Calculated properties

When Ba4AgCuO6 (space group Cmcm) (at 600 K) is calculated with r2SCAN, the frequency below which heat is carried (50%) is 43 cm-1 and the frequency below which heat is carried (90%) is 139 cm-1.
When Ba$_{2}$Sr$_{2}$Fe$_{4}$O$_{11}$ (space group Cmmm, no. 65) (absolute temperature 300 K) is calculated with r²SCAN+U, the frequency below which heat is carried (50%) is 60 cm-1 and the frequency below which heat is carried (90%) is 294 cm-1.
When Cs$_{2}$AgTaS$_{4}$ (space group Fddd, no. 70) (absolute temperature 300 K) is calculated with r²SCAN+rVV10, the frequency below which heat is carried (50%) is 25 cm-1 and the frequency below which heat is carried (90%) is 100 cm-1.
When Mn2Co21B6 (space group Fm-3m) (at 600 K) is calculated with r2SCAN, the frequency below which heat is carried (50%) is 72 cm-1 and the frequency below which heat is carried (90%) is 166 cm-1.
When Ba4LaMn3O12 (space group R-3m) (at 300 K) is calculated with r²SCAN+U, the frequency below which heat is carried (50%) is 63 cm-1 and the frequency below which heat is carried (90%) is 294 cm-1.
We ran r2SCAN on Y$_{2}$O(CN$_{2}$)$_{2}$ (space group C2/c, no. 15) (absolute temperature 300 K) and found that its frequency below which heat is carried (50%) is 70 cm-1 and its frequency below which heat is carried (90%) is 198 cm-1.
When Te2Se (space group P63mc) (at 300 K) is calculated with r²SCAN+rVV10, the frequency below which heat is carried (50%) is 34 cm-1 and the frequency below which heat is carried (90%) is 103 cm-1.
When Mg(VO)$_{2}$(PO$_{4}$)$_{2}$ (space group P2$_{1}$/c, no. 14) (absolute temperature 300 K) is calculated with r²SCAN+U, the frequency below which heat is carried (50%) is 75 cm-1 and the frequency below which heat is carried (90%) is 224 cm-1.
When trigonal Mn$_{3}$B$_{7}$O$_{13}$F boracite (absolute temperature 600 K) is calculated with r²SCAN+U, the frequency below which heat is carried (50%) is 78 cm-1 and the frequency below which heat is carried (90%) is 307 cm-1.
When antiperovskite tetramanganese nitride (absolute temperature 300 K) is calculated with r2SCAN, the frequency below which heat is carried (50%) is 127 cm-1 and the frequency below which heat is carried (90%) is 202 cm-1.
We ran r2SCAN on ZrSnO$_{4}$ (space group I$\bar{4}$m2, no. 119) (absolute temperature 300 K) and found that its frequency below which heat is carried (50%) is 86 cm-1 and its frequency below which heat is carried (90%) is 250 cm-1.
We ran r2SCAN on Mg$_{3}$ZnO$_{4}$ (space group P$\bar{4}$3m, no. 215) (absolute temperature 300 K) and found that its frequency below which heat is carried (50%) is 105 cm-1 and its frequency below which heat is carried (90%) is 264 cm-1.